DFT results

* fcc Ag (110)/hexagonal BeO (101̄0): r²SCAN+rVV10 with HSE06 band edges (remark: this method failed a lab check: a barrier's change between two metals on one substrate) electron injection barrier 4.85 eV, hole injection barrier 4.75 eV
* hexagonal Ru (101̄1)/orthorhombic ScAlN₂ (110) [wurtzite (10-10)]: r²SCAN+rVV10 with HSE06 band edges (remark: this method failed a lab check: a barrier's change between two metals on one substrate) electron injection barrier 2.16 eV, hole injection barrier 2.05 eV
* fcc Al (110)/cubic CdF₂ (110), lattice match 3: r²SCAN+rVV10 with HSE06 band edges (remark: this method failed a lab check: a barrier's change between two metals on one substrate) electron injection barrier -0.0848 eV, hole injection barrier 5.31 eV
* hexagonal NbSi₂ (101̄0)/cubic SiGe (110): r²SCAN+rVV10 with HSE06 band edges (remark: this method failed a lab check: a barrier's change between two metals on one substrate) electron injection barrier 0.886 eV, hole injection barrier 0.122 eV
* Pm-3m NdCd(110) on Pmc21 AlGaN2(100) [wurtzite (11-20)]: r²SCAN+rVV10 with HSE06 band edges (remark: this method failed a lab check: a barrier's change between two metals on one substrate; 4f levels left out) electron injection barrier 2.01 eV, hole injection barrier 2.38 eV
* fcc Au (100)/orthorhombic PbCl₂ (100), lattice match 3: r²SCAN+rVV10 with HSE06 band edges (remark: this method failed a lab check: a barrier's change between two metals on one substrate) electron injection barrier 1.34 eV, hole injection barrier 2.92 eV
* orthorhombic Pd₃Te₂ (010)/cubic ZnS (100), lattice match 2: r²SCAN+rVV10 with HSE06 band edges (remark: this method failed a lab check: a barrier's change between two metals on one substrate) electron injection barrier 1.78 eV, hole injection barrier 1.63 eV
* WS₂ monolayer contacted by TiN (100): r²SCAN+rVV10 with HSE06 band edges (remark: this method failed a lab check: a barrier's change between two contacts, against spectra) electron injection barrier 0.137 eV, hole injection barrier 1.93 eV
* tetragonal HfSiS (001)/cubic MgS (100): r²SCAN+rVV10 with HSE06 band edges (remark: this method failed a lab check: a barrier's change between two metals on one substrate) electron injection barrier 2.61 eV, hole injection barrier 1.23 eV
* Sc(0001) on YF3(010) (β-YF3 structure): r²SCAN+rVV10 with HSE06 band edges electron injection barrier 2.70 eV
* cubic Co₂MnSi (110)/cubic NaCl (110): r²SCAN+rVV10 with HSE06 band edges (remark: this method failed a lab check: a barrier's change between two metals on one substrate) electron injection barrier 2.17 eV, hole injection barrier 4.52 eV
* C15 NdMg₂ (110)/zinc-blende AlSb (110): r²SCAN+rVV10 with HSE06 band edges (remark: this method failed a lab check: a barrier's change between two metals on one substrate; 4f levels left out) electron injection barrier 0.929 eV, hole injection barrier 0.625 eV
* TaN (101̄1) (P6̄2m)/cubic ZrO₂ (110): r²SCAN+rVV10 with HSE06 band edges (remark: this method failed a lab check: a barrier's change between two metals on one substrate) electron injection barrier 1.14 eV, hole injection barrier 3.85 eV
* Ir (001)/α-cristobalite-type SiO₂ (001) interface: r²SCAN+rVV10 with HSE06 band edges electron injection barrier 3.90 eV
* TaN (101̄1) (P6̄2m)/cubic SrTe (100): r²SCAN+rVV10 with HSE06 band edges (remark: this method failed a lab check: a barrier's change between two metals on one substrate) electron injection barrier 0.777 eV, hole injection barrier 1.42 eV
* CdSe (0001̄) covered by Ti₅Si₃: r²SCAN with HSE06 band edges (remark: this method failed a lab check: a barrier's change between two contacts on one III–V crystal; this method failed a lab check: a barrier's change between two nitrides or other such compounds on Si or Ge) electron injection barrier 0.585 eV, hole injection barrier 0.830 eV
* cubic AcH₂ (111)/cubic LiCl (100), lattice match 2: r²SCAN+rVV10 with HSE06 band edges (remark: this method failed a lab check: a barrier's change between two metals on one substrate) electron injection barrier 2.32 eV, hole injection barrier 5.57 eV
* cubic Ir (100)/orthorhombic SrHfO₃ (101): r²SCAN+rVV10 with HSE06 band edges (remark: this method failed a lab check: a barrier's change between two metals on one substrate) electron injection barrier 3.01 eV, hole injection barrier 2.73 eV
* fcc Ag (111)/ferroelectric orthorhombic HfO₂ (210): r²SCAN+rVV10 with HSE06 band edges (remark: this method failed a lab check: a barrier's change between two metals on one substrate) electron injection barrier 2.45 eV, hole injection barrier 3.59 eV
* fcc Al (111)/rhombohedral ZrCl₂ (0001): r²SCAN+rVV10 with HSE06 band edges (remark: this method failed a lab check: a barrier's change between two metals on one substrate) electron injection barrier 0.956 eV, hole injection barrier 0.413 eV
* orthorhombic Y₃Ge₄ (001)/cubic Li₂S (111): r²SCAN+rVV10 with HSE06 band edges (remark: this method failed a lab check: a barrier's change between two metals on one substrate) electron injection barrier 1.06 eV, hole injection barrier 3.27 eV
* WS₂ monolayer contacted by Y (0001): r²SCAN+rVV10 with HSE06 band edges (remark: this method failed a lab check: a barrier's change between two contacts, against spectra) electron injection barrier 0.521 eV, hole injection barrier 1.55 eV
* Cd₂SeTe (001) covered by ZrSi₂: r²SCAN with HSE06 band edges (remark: this method failed a lab check: a barrier's change between two contacts on one III–V crystal; this method failed a lab check: a barrier's change between two nitrides or other such compounds on Si or Ge) electron injection barrier 0.132 eV, hole injection barrier 0.965 eV
* Cr (110)/CaWO₄ (001) interface: r²SCAN+rVV10 with HSE06 band edges electron injection barrier 1.15 eV